Calculations on the carbon-magnesium pair (C_O–Mg_Al) in alpha-Al2O3 (charge 0, spin 1/2, about C1 symmetry, nucleus: Al with 5 O at 1.79 to 2.06 Å and 1 C at 2.00 Å, 2.0 Å from the atom with the most spin) with DD-PBE0 on HSE06 geometries (remark: the sign means little, as η is near 1) yield a quadrupole coupling eQVzz/h of ²⁷Al of -6.68 MHz.